First-principles data

DFT-r2SCAN gives Sr$_{3}$In$_{9}$Ga$_{2}$ (space group Immm, orthorhombic) a Sr 4d contribution to N(E$_{F}$) in states per eV per Sr atom of 0.30, an In 5s contribution to N(E$_{F}$) in states per eV per In atom of 0.073, an In 5p contribution to N(E$_{F}$) in states per eV per In atom of 0.24, a Ga 4s contribution to N(E$_{F}$) in states per eV per Ga atom of 0.10 and a Ga 4p contribution to N(E$_{F}$) in states per eV per Ga atom of 0.24.
DFT-r2SCAN gives Cu$_{7}$Al$_{3}$ (space group C2/m, monoclinic) a Cu 3d contribution to N(E$_{F}$) in states per eV per Cu atom of 0.081 and an Al 3p contribution to N(E$_{F}$) in states per eV per Al atom of 0.38.